Computed values

With r2SCAN+rVV10, we obtain for ZrBa₂S₄ (Pnma) a me* of 0.61 mₑ. Calculations on ZnAs (zinc monoarsenide) (Imm2) with DFT (r2SCAN) yield a Bader volume averaged over Zn sites of 15.0 Å3 and a Bader volume averaged over As sites of 25.7 Å3.